Simulation summary

LaFeGa2 in Cmmm
functional: r2SCAN meta-GGA
shortest Fe–Fe distance: 2.45 angstrom
closest Fe–Ga contact distance: 2.48 angstrom
closest La–Ga contact distance: 3.30 angstrom

Ba₂Rh₂Sn₂N in C2/m
functional: r2SCAN meta-GGA
average volume of barium atoms by Bader partitioning: 28.1 Å3
average volume of rhodium atoms by Bader partitioning: 24.5 Å3
average volume of tin atoms by Bader partitioning: 30.3 Å3
average volume of nitrogen atoms by Bader partitioning: 13.7 Å3